{"formula": "NH₂-terminated α-cristobalite SiO₂(101) (4.9 NH₂/nm²)", "case": "reaction N-H* + MoCl5 → N-MoCl4* + HCl, surface cell area 1.63 nm², p = 10 Pa", "xc": "transition-state theory on rev-vdW-DF2//r2SCAN+rVV10", "remark": "this method missed its lab check on sticking probabilities; the adsorbed by-product has given its proton to another atom; the slab has a lower form; the surface is metastable, as it has a lower form", "log10(net TOF / s⁻¹) at 150 °C, without competing reactions": 4.2, "log10(net TOF / s⁻¹) at 250 °C, without competing reactions": 4.1, "log10(net TOF / s⁻¹) at 350 °C, without competing reactions": 4.1, "log10(net TOF / s⁻¹) at 450 °C, without competing reactions": 3.8}
{"formula": "unmodified copper (111)", "case": "ordered monolayer of the sulfonic acid C6H6O3S (R-SO3H → RSO3* + ½ H2, R = phenyl), grafting density 4.55 molecules/nm², 2 per simulation cell", "xc": "optB88-vdW on rev-vdW-DF2 geometries", "remark": "this kind of calculation missed its lab check; such changes were mostly too negative; noisy by about 0.05 eV", "work function change upon coating [eV]": -2.15}
{"formula": "arsenic triselenide", "sg": "C2/m, #12", "case": "phosphorus incorporated on the arsenic sublattice, Wyckoff position 4i, 3-fold coordinated by Se at 2.47 Å on average, Δμi = 0 for all elements (elemental references)", "xc": "rev-vdW-DF2 with HSE06 band edges", "remark": "not checked against measurements", "formation energy ΔEf with the Fermi level at the center of the bandgap [eV]": 0.33, "favoured charge state with the Fermi energy at the middle of the band gap [e]": 0.00}
{"formula": "hydroxylated m-ZrO₂(1̄11) slab with 4.5 bridge-bonded OH per nm² of surface", "case": "surface Zr atom (bonded to 6 O, and to N of the adsorbate; 1.2 Å below the adsorbate-free surface's top heavy atom) beside the adsorbed product of the step (O)2Zr(NMe2)2* + H2O → (O)2Zr(NMe2)(OH)* + HNMe2 (earlier: Zr(NMe2)4 binds at O-H and loses NMe2 as HNMe2, then the grafted group loses NMe2 as HNMe2 to another O-H), areal coverage of 0.75 per square nanometer", "xc": "HSE06 ΔSCF on r2SCAN+rVV10 geometries", "remark": "its lab check passed, but had no case like this; its calibration, in a metal, may not carry over; the product may have lower forms; less sure for a transition metal in a compound", "zirconium 3d5/2 ionisation energy referred to the adsorbate-free surface's vacuum level after calibration against a single measured line [eV]": 186.13}
{"formula": "interstitial H in amorphous In-Ga-Zn oxide (In:Ga:Zn = 1:2:1)", "xc": "r²SCAN", "remark": "a learned potential made the glass; not checked against measurements; the RPA puts such levels lower in energy", "σ[ε(+1/-1)] over sites (q = -1: hydride only) [eV]": 0.24}
{"formula": "the product complex of the gas-phase ligand exchange AlF3 + Zn(C2H5)2 → Al(C2H5)F2 + Zn(C2H5)F", "case": "singlet", "xc": "ωB97X-D3(BJ)", "Zn-F bond distance (bond that forms during the reaction) [Å]": 1.99, "MBO(Zn–F) for the bond formed during the reaction": 0.35}
{"formula": "indium gallium oxide (amorphous, 1 In per 5 Ga)", "case": "Ga atom (bonded to 4 O at 1.84 to 1.87 Å), pristine structure from quench run 1", "xc": "LAK on r2SCAN geometries", "remark": "such values missed their lab check; a learned potential made the glass", "gallium-71 quadrupolar coupling C_Q [MHz]": -18.5}
{"formula": "H atom transfer from adsorbed SiH₂F₂ to the Si-terminated NbSi₂(101̄2) surface, leaving SiHF₂*", "xc": "RPBE//rev-vdW-DF2", "activation energy from the adsorbed reactant [eV]": 0.08, "TS energy vs. gas-phase reactant [eV]": -0.08}
{"formula": "gaseous THF⁺", "case": "doublet, cation of: tetrahydrofuran", "xc": "ωB97X-D3(BJ)", "zero-point vibrational energy (ZPVE) [eV]": 3.115}
{"formula": "wurtzite ZnO", "sg": "P63mc", "case": "F on O's site next to Li on Zn's site, charge 0", "xc": "r²SCAN", "remark": "such values missed their lab check, which had only other elements", "mean initial-state Zn 2p binding energy shift of 3 atoms at 2.7 Å from the defect centre, relative to the pristine crystal [eV]": 0.50, "mean initial-state Zn 2p binding energy shift of 2 atoms at 3.3 Å from the defect centre, relative to the pristine crystal [eV]": -0.15, "mean initial-state Zn 2p binding energy shift of 2 atoms at 3.8 Å from the defect centre, relative to the pristine crystal [eV]": -0.19, "mean initial-state Zn 2p binding energy shift of 2 atoms at 4.0 Å from the defect centre, relative to the pristine crystal [eV]": -0.18}
{"formula": "single gas-phase pair of neutral O and Zn atoms", "case": "most stable electronic state found", "xc": "scalar-relativistic r2SCAN", "HOMO energy at 1.5 Å [eV]": -6.42, "HOMO energy at 1.6 Å [eV]": -6.21}
{"formula": "pseudomorphic Ag on Ti(0001)", "xc": "rev-vdW-DF2", "remark": "the same calculation in r2SCAN+rVV10 missed its lab check on wetting; the slab's magnetism may be an artefact", "energy per atom to add ML 1, referenced to strain-free bulk metal (negative if wetting) [eV]": -0.48, "energy change per atom on transferring metal from its unstrained bulk to monolayer 2 [eV]": -0.04, "energy change per atom on transferring metal from its unstrained bulk to monolayer 3 [eV]": 0.05, "energy per unit area to cover the bare substrate with one monolayer taken from the bulk metal [J m-2]": -1.05, "energy released per atom on forming the first monolayer from free gas-phase atoms (positive if exothermic) [eV]": 3.25, "energy per film atom to move the first monolayer from on top of the substrate to just below its top layer [eV]": 0.85}
{"formula": "the gas-phase dissociative electron attachment e⁻ + SnH2(NH2)2 → SnH(NH2)2 + H⁻", "xc": "PBE0-D3(BJ)//ωB97X-D3(BJ)", "remark": "not checked against measurements", "0 K thermochemical threshold energy [eV]": 2.31}
{"formula": "the reaction Al(C2H5)2* + TaBr5* → Al(C2H5)2Br* + TaBr4* on Al-terminated Al3Ta(110)", "xc": "harmonic transition-state theory on RPBE//rev-vdW-DF2", "remark": "a lower minimum lies just before the saddle", "log10 of the forward rate constant in site⁻¹ s⁻¹ at 200 °C and unit coverages": 8.9, "log10 of the forward rate constant in site⁻¹ s⁻¹ at 300 °C and unit coverages": 9.3, "log10 of the forward rate constant in site⁻¹ s⁻¹ at 400 °C and unit coverages": 9.6}
{"formula": "polar o-HfO₂ with 6.25% of the cations replaced by Sc and 1.56% of the O sites left vacant as compensation", "case": "no applied stress, one quasirandom Hf₃₀Sc₂O₆₃ supercell, single-domain homogeneous reversal, Pbcm-mediated, O crossing from one side of the cation planes to the other", "xc": "HSE06 on r2SCAN+rVV10 geometries", "remark": "not checked against measurements", "ferroelectric switching barrier [meV per formula unit]": 193.8}
{"formula": "reaction Si3H8* + Cl* → SiH3SiH2SiH2* + HCl* on Si-terminated C54-TiSi2(111) precovered with 10.3 Cl per nm²", "case": "supercell area of 1.36 nm²", "xc": "r2SCAN+rVV10//rev-vdW-DF2", "remark": "the same calculation in rev-vdW-DF2 missed its lab check on clean surfaces' barriers; the surface itself rearranges; the layer rearranges into a lower form than its reference; an adsorbed state may be short-lived; it may split as it lands; the layer has a lower arrangement that the search missed; the barrier may be too high, as the path starts above the reactants' lowest state; may include a further rebuilding of the surface", "Ea relative to separately adsorbed reactants [eV]": 3.38}
{"formula": "freestanding rutile-type SnO₂ (P42/mnm) nanosheet with (101) faces and a thickness of 6 cation layers", "case": "1 O per face in a 27 Å² surface unit cell, each replaced with 2 Cl", "xc": "r2SCAN+rVV10", "remark": "not checked against measurements", "separation of cation layers 1 and 2 (layer 1 outermost, mean of the two faces) [Å]": 2.659, "separation of cation layers 2 and 3 (layer 1 outermost, mean of the two faces) [Å]": 2.651, "separation of cation layers 3 and 4 (layer 1 outermost, mean of the two faces) [Å]": 2.652}
{"formula": "gas-phase ion-pair formation e⁻ + Hf(CH2Ph)Cl3 → Hf(CH2Ph)Cl2⁺ (rearranged) + Cl⁻ + e⁻", "xc": "B2GP-PLYP-D3(BJ)//ωB97X-D3(BJ)", "remark": "not checked against measurements", "0 K thermochemical threshold energy [eV]": 7.19}
{"formula": "an isolated pair of neutral Cl and Ca atoms", "case": "lowest electronic state found, classical scattering by the repulsive part of the potential, Cl striking Ca at rest, by laboratory energy", "xc": "scalar-relativistic r2SCAN", "remark": "not checked against measurements", "Sn(E = 188 eV) [eV Å²]": 328, "Sn(E = 565 eV) [eV Å²]": 564, "Sn(E = 1885 eV) [eV Å²]": 845, "Sn(E = 5654 eV) [eV Å²]": 1100}
{"formula": "single gas-phase pair of neutral Cl and Zn atoms", "case": "lowest state found, E(AB) − E(A) − E(B)", "xc": "scalar-relativistic ωB97M-V", "remark": "not checked against measurements", "two-body interaction energy at 1.8 Å separation [eV]": -0.958, "two-body interaction energy at 2 Å separation [eV]": -2.046}
{"formula": "a bilayer of WSSe (Se-W-S from the bottom) on MoSe2 in AbA CaC stacking", "case": "sites lettered from the bottom, anions in capitals, strained to a common lattice", "xc": "HSE06-D3(BJ) on r2SCAN+rVV10 geometries", "remark": "not checked against measurements; sensitive to the layer spacing, which this method didn't relax", "energy relative to AbA BcB stacking [meV per unit cell]": -1.82}
{"formula": "bare Ir(111)", "case": "reaction Ti(NMe2)3* → Ti(NMe2)2* + NMe2* (further dissociation; following Ti(NMe2)4 → Ti(NMe2)3* + NMe2*; the grafted Ti is bonded to three Ir of the surface), 1.02 nm² cell", "xc": "RPBE//r2SCAN+rVV10", "remark": "not checked against measurements", "reaction energy (negative = exothermic) [eV]": 0.57}
{"formula": "gallium zinc oxide (amorphous, 1 Ga per 5 Zn)", "case": "O atom (bonded to 4 Zn at 1.88 to 2.06 Å), pristine structure from quench run 1", "xc": "r²SCAN", "remark": "such values missed their lab check; a learned potential made the glass; the sign means little, as η is near 1", "NQCC C_Q for ¹⁷O [MHz]": 2.31, "asymmetry parameter of the nuclear quadrupole interaction": 0.92}
{"formula": "Pt_6 cluster on the clean α-Al₂O₃(0001) surface", "case": "lowest-energy structure found, unreacted with the surface", "xc": "GGA-PBEsol", "remark": "the same calculation in r2SCAN+rVV10 missed its lab check; the program warned about an electronic state", "binding energy per atom relative to free atoms (positive = bound) [eV]": 4.60}